crystal; method; remark; migration barrier of the interstitial N (along [1-210]) [eV]; migration barrier of the interstitial N (along [10-1-2]) [eV]
N grain-boundary diffusion in the (10-11)[1-210] symmetric tilt GB of HCP Ti; RPBE; the same calculation in r2SCAN missed its lab check; 2.00; 2.27